When monoclinic BiLa6Sb5 [C2/m] is calculated with r²SCAN+rVV10, the nearest neighbours (La–Sb) is 3.25 Å and the nearest neighbours (La–Bi) is 3.30 Å.
When monoclinic Hf4InTi [C2/m] is calculated with DFT-r2SCAN, the net moment is 0.12 μB/atom.
We ran r²SCAN+SOC on triclinic C26H22Ag2F14O4S2 [P-1] and found that its valence spin splitting is 0.00 meV, its valence spin splitting coefficient α is 0.00 eV Å, its conduction spin splitting is 0.00 meV and its conduction spin splitting coefficient α is 0.00 eV Å.
When Sc6Ru5As [Immm] is calculated with DFT-r2SCAN, the volume is 16.6 Å³/atom.